Calculated properties

crystal, space group, case, functional, Bader charge of the Cr atom (defect charge -2) [e]
monoclinic GaAl₇N₈, "Cm, #8", "Crᵢ, atomically ordered alloy", r2SCAN, 0.53